Computed values

## Cs3ScCl6 (space group Fm-3m, no. 225)
PBE results
density: 2.82 g/cm³
energy above competing phases: 38 meV/atom
cohesive energy: 3.60 eV/atom

## CsTlSn2Te6 (space group P3_1, no. 144)
r²SCAN results
density: 5.34 g/cm³
energy above competing phases: 21 meV/atom
cohesive energy: 2.70 eV/atom

## cotunnite-type titanium dioxide
r²SCAN results
density: 5.18 g/cm³
energy above competing phases: 266 meV/atom
cohesive energy: 6.52 eV/atom
measured: TiO2 (rutile, P42/mnm): density = 4.2 g/cm³; TiO2 (tetragonal): cohesive energy = 1905 kJ/mol (atomization energy at 0 K)

## Yb3BiN (space group Pm-3m, no. 221)
PBE results
density: 10.78 g/cm³
cohesive energy: 3.57 eV/atom
states at Fermi level: 0.93 per eV per atom